First-principles data

We ran HSEsol on MnTiSe3 (P1) and found that its largest single-site spin moment (m$_{max}$) is 4.124 μB.

We ran DFT-PBE on CuS2 (Pnnm) and found that its unit-cell edge length a is 4.730 Å, its b-axis lattice constant is 5.872 Å, its c lattice constant is 3.636 Å, its density ρ is 4.199 g cm⁻³, its average nearest-neighbor distance is 2.185 Å and its min. internuclear distance is 2.046 Å. As measured, CuS2 (pyrite type, Pa-3) has a density of 4.24 g/cm³.

We ran HSE06@PBE on the (11-20) surface of In2AlP3 (P3m1) (8.1 Å film) and found that its calculated minimum direct energy gap is 2.341 eV.

We ran DFT-PBEsol on substitutional bromine on the sulfur site (next to 3 Cd and 1 Mg) in Cd$_2$MgS$_2$Se (Cm) (under -2.4% of biaxial strain in the (11-20) plane (on the ordered crystal's own axes), 1 in 8) and found that its energy of substitution is 1.03 eV.

When a neutral native niobium interstitial in pentaniobium trisilicide (P6$_3$/mcm) (32-atom cell) is calculated with DFT-PBE, the largest displacement of a host atom is 0.506 Å.

We ran RPBE on the (11-20) surface of SrCdSnH2 (P3m1) (7.1 Å film) and found that its γ$_{surf}$ is 0.38 J m-2.

When ordered Sc$_{0.5}$Al$_{0.25}$In$_{0.25}$N (Pmm2) is calculated with DFT (LDA) (remark: doubtful), the directionally averaged hole effective mass (harmonic mean) is 0.569 m_0.

We ran PET-MAD-S 1.6 (machine-learned potential) on a rutile magnesium fluoride(001) slab (P4$_2$/mnm) (7.6 Å film) and found that its γ$_{surf}$ is 1.21 J m-2.

We ran PET-OMat-S (machine-learned potential) on BiCuOTe (P4/nmm) and found that its volume is 20.0 Å³ per atom.

When Ni2CdPb (P-6m2) is calculated with DFT-PBEsol, the D(E) averaged from about 0.4 eV below to about 0.4 eV above E$_F$ is 0.575 states/eV per atom.

When the (100) surface of epsilon-Cu3Sn (Pmmn) (6.4 Å film) is calculated with DFT (r2SCAN), the E$_{vac}$ − E$_F$ is 4.66 eV.

When a (110)-oriented slab of CoFe (about 12 Å thick, with Al for the outermost Fe) is calculated with DFT (LDA), the average nearest-neighbor distance is 2.348 Å, the distance between the outermost atomic planes is 10.07 Å and the minimum distance d$_{min}$ from a substitution site to any atom in the rest of the slab is 2.409 Å.